According to LDA, the MgPbSnSe₃ (11-20) surface (#156) (8.3-Å-thick slab) has a VBM depth below vacuum of 4.88 eV.

At the r2SCAN level, a neutral vacant cadmium site (next to 4 Te) in Cd₆STe₅ (#21) (24 atoms per supercell) shows an average outward relaxation of the first-neighbor shell around the defect of -0.202 Å and a maximum host-atom displacement of 0.277 Å.

According to r2SCAN, substitutional titanium on the hafnium site (next to 4 C and 2 N) in Hf₂NbCN₂ (#107) (substituted fraction x = 1/10) has an energy of substitution of -0.02 eV.

At the r2SCAN level, the MnAgAl₂ (1 1 0) surface (#123) (5.9-Å-thick slab) (remark: doubtful) shows an average DOS within approximately ±0.2 eV of the Fermi level of 0.450 states/eV per atom and a spin polarization around the Fermi energy of -28.43 %.

At the EAM (force field) level, Pt₄NiCo₅ (#65) shows a B0 of 214 GPa.

According to PBEsol, MnPdTe₄ (#10) has a lattice parameter a of 5.385 Å, a lattice constant b of 3.888 Å, a lattice parameter c of 6.842 Å, a mass density of 7.789 g cm⁻³, an average nearest-neighbor distance of 2.622 Å and an avg. distance from Pd to its 6 NNs of 2.690 Å.

At the r2SCAN level, a neutral aluminum-on-arsenic antisite (site 2 of 4) in ordered Ga₀.₄Al₀.₆P₀.₂As₀.₈ (#44) (30 atoms per supercell) shows an average outward relaxation of the first-neighbor shell around the defect of 0.070 Å and a maximum host-atom displacement of 0.132 Å.

According to OFR2, NbMoWPt2Si6 (Cm) has an average DOS within approximately ±0.4 eV of the Fermi level of 0.464 states/eV per atom.

According to MACE-MPA-0 (machine-learned potential), post-titanite CaGe₂O₅ has an enthalpy of formation of -2.24 eV per atom.

According to PBEsol, the Li₆UO₆ (10-11) surface (#166) (10.3-Å-thick slab) has an E_surf of 0.47 J/m2.

According to r2SCAN, substitutional bromine on the iodine site in Na₂TcI₆ (#148) (substituted fraction x = 1/24) has an average DOS within approximately ±0.4 eV of the Fermi level of 0.827 states/eV per atom.

At the HSE06 level, Co₃Pd₃HfGe₄ (#6) shows an average DOS within approximately ±0.4 eV of the Fermi level of 0.364 states/eV per atom and a Co₆HfGe₄–Pd₆HfGe₄ mixing energy (P-6m2 endmembers as reference) of 73.61 meV/atom.

At the PBEsol level, HfFe₄Ge₆ (#121) shows a Voigt–Reuss–Hill shear modulus of 100.7 GPa, a polycrystalline Young's modulus (Hill) of 252.1 GPa, an elastic constant C11 of 323.0 GPa, an elastic constant C12 of 74.56 GPa and an elastic constant C13 of 107.0 GPa.

At the r2SCAN level, Pt7Ge (Fm-3m) shows a lattice parameter a of 7.875 Å.

At the r2SCAN level, Al7InP8 (P-3m1) shows a V/N of 16.6 Å³ per atom.

According to PET-OMat-S (machine-learned potential), a neutral In vacancy (site 5 of 5) in In5GaP2As4 (P3m1) (48-atom cell, from the pure elements) has an E_form of 2.79 eV.

According to HSE06, BiSbAs₂ (#6) has a calculated E_gap of 0.00 eV.

At the HSE06 level, the (110) surface of CaMgLa2 (P4/mmm) (11.3 Å film) (remark: doubtful: it includes the strain energy of another functional's geometry) shows an E_surf of 0.70 J/m2.

At the r2SCAN level, substitutional lanthanum on the barium site (6-fold site) in Ba₅Co₅O₁₄ (#164) (substituted fraction x = 1/5) shows a lattice parameter a of 5.646 Å, a lattice parameter c of 11.57 Å, a ⟨d⟩ from the doped site to its 6 NNs of 2.556 Å and a ΔV/V (per-atom volumes) of -2.325 %.

At the r2SCAN level, VPt₃S₄Se₄ (#6) (remark: doubtful: it includes the strain energy of another functional's geometry) shows an enthalpy of formation of -0.54 eV per atom.

According to r2SCAN, the RbNa₂NiO₂ (1 0 0) surface (#139) (9.3-Å-thick slab) has a maximum site-projected spin moment of 0.859 Bohr magnetons.

According to PBEsol, the (001) surface of InSn3Bi (P21/m) (8.7 Å film) has an E_surf of 0.44 J/m2.

At the optB86b-vdW level, the (11-20) surface of wurtzite MnTe (P63mc) (8.9 Å film) (remark: not the ground state) shows an average DOS within approximately ±0.2 eV of the Fermi level of 0.638 states/eV per atom, a spin polarization around the Fermi energy of -69.35 % and a maximum site-projected spin moment of 4.314 Bohr magnetons.

According to HSE06, a 2D slab of PbGeI₄ (#12) (4L) (remark: doubtful: the result may have an error that comes from the set-up or the analysis) has an effective mass of electrons of 0.25 m_0.